First-principles data

DFT (PBEsol) gives BiTeS [P1] a highest zone-centre vibration of the computed cell of 314.2 cm⁻¹. r2SCAN meta-GGA gives BaSrAlGa₃O₈ [P3, no. 143] a highest zone-centre vibration of the computed cell of 885.7 cm⁻¹. DFT (PBEsol) predicts that CsTaF₃ [Pm3̄m, no. 221] (at the lattice parameters of CsVF₃) (remark: doubtful: the cells may be in different spin or electronic states, so their differences needn't come from the stated change) has a highest zone-centre vibration of the computed cell of 496.1 cm⁻¹. SevenNet-0+D3(BJ) (machine-learned potential) gives Cd₂HgSeS₂ [Imm2, no. 44] a highest zone-centre vibration of the computed cell of 273.4 cm⁻¹. r2SCAN meta-GGA gives KAlSeS [C2, no. 5] a highest zone-centre vibration of the computed cell of 503.6 cm⁻¹. SevenNet-l3i5 (machine-learned potential) gives FePb₂ [Fmmm, no. 69] a highest zone-centre vibration of the computed cell of 123.7 cm⁻¹. r2SCAN meta-GGA gives Cu2MnI4 [I-42m] (on the lattice of Cu2CoI4) a highest zone-centre vibration of the computed cell of 198.2 cm⁻¹ and a largest spin moment on one atom of 4.495 μB. optB88-vdW gives HgIn₂Te₄ [P4̄2m, no. 111] a highest zone-centre vibration of the computed cell of 163.2 cm⁻¹. rVV10 predicts that wurtzite BeS has a highest zone-centre vibration of the computed cell of 591.2 cm⁻¹. PBE0 gives TiSn₃O₈ [C222, no. 21] a highest zone-centre vibration of the computed cell of 804.9 cm⁻¹ and an energy of mixing from TiO2 and SnO2 in the I41/amd structure of 18.36 meV/atom. PBEsol+D3 gives ordered HgSe₀.₅S₀.₅ [Cmmm, no. 65] a highest zone-centre vibration of the computed cell of 299.2 cm⁻¹ and an energy of mixing from HgS and HgSe in the P42/mnm structure of 2.620 meV/atom. r2SCAN meta-GGA predicts that PbSnSeS [Pmm2, no. 25] has a highest zone-centre vibration of the computed cell of 203.2 cm⁻¹. DFT-LDA predicts that AgInSeTe [Cc, no. 9] has a highest zone-centre vibration of the computed cell of 204.4 cm⁻¹. MACE-MPA-0 (machine-learned potential) predicts that Co₂RuSi₂ [Fmmm, no. 69] has a highest zone-centre vibration of the computed cell of 523.0 cm⁻¹. r2SCAN meta-GGA gives A15 V₃Pd [Pm3̄n, no. 223] a highest zone-centre vibration of the computed cell of 297.3 cm⁻¹, a Poisson's ratio (Hill average) of 0.317, a longitudinal speed of sound in a polycrystal of 6.495 km/s, a transverse speed of sound in a polycrystal of 3.363 km/s and an elastic Debye temperature of 468.3 K. BEEF-vdW gives Mg₂CdHgSe₄ [I4̄, no. 82] a highest zone-centre vibration of the computed cell of 267.1 cm⁻¹ and an energy of mixing from MgHgSe2 and MgCdSe2 in the I-42d structure of 0.206 meV/atom.